DFT results

Sc3InN4 (Pmmm), +2.4% biaxial strain in the (010) plane by r2SCAN meta-GGA => strain energy 14.94 meV per atom, average in-plane stress (σxx + σyy)/2 (tensile > 0) 8.279 GPa